Computed values

- TaNi₁₆Mg₁₅Cu₃Li₃O₃₈ [R3], temperature: 300: Boltzmann equation in r²SCAN+U mean width of the phonons, as a share of their frequency, in r2SCAN+U at 300 K 1.8 %